DFT results

ordered BaZr0.5Ti0.5O3 (space group No. 225); SevenNet-l3i5 (machine-learned potential); formation energy: -3.16 eV atom⁻¹
VSnS4, ultrathin sheet, +0.75% in-plane biaxial strain; LDA; electron work function: 6.07 eV
Nb6CP5 (space group No. 10); revPBE; mean atomic volume: 15.8 Å3/atom
Pt2Mo-type VNi2 (space group No. 71), -2% [100] uniaxial strain; MEAM (force field) (remark: doubtful: it relaxed to a cell whose proportions differ from the given one's by over 8%); strain energy per atom: 2.931 meV per atom; axial stress under uniaxial loading (tensile positive): -3.971 GPa